Computed values

| Formula | Symmetry | Theory | √⟨u_a²⟩ of Br at 298 K [Å] | RMS atomic displacement (Br, b axis, 298 K) [Å] | rms displacement of Br along c at 298 K [Å] | √⟨u_a²⟩ of Cl at 298 K [Å] | RMS atomic displacement (Cl, b axis, 298 K) [Å] | rms displacement of Cl along c at 298 K [Å] |
|---|---|---|---|---|---|---|---|---|
| CeCs2Br4Cl2 | C2/m | r²SCAN+rVV10 | 0.189 | 0.162 | 0.181 | 0.163 | 0.227 | 0.192 |